Calculated properties

formula  space group  functional  volume per atom [Å^3/atom]
SrYMnFeO6  R3  r2SCAN+U  11.3
Hf2TaC2N  P-3m1  r2SCAN meta-GGA  11.7
In3NbS6  C2/m  r2SCAN+rVV10  22.5
InAlTeSe  R3m  optB86b-vdW  30.1
MgCN2  R-3m  r2SCAN meta-GGA  10.8
ZrNiAg2  Pmmm  r2SCAN meta-GGA  17.0
Ni3Pd4Ag  P4/mmm  r2SCAN meta-GGA  13.7
SnNbF6  C2/m  r2SCAN+rVV10  12.8